Compound  Space group  Theory  Calculated energy gap [eV]
Cs2AgBiI4Br2  I4/mmm  DFT-PBEsol  0.73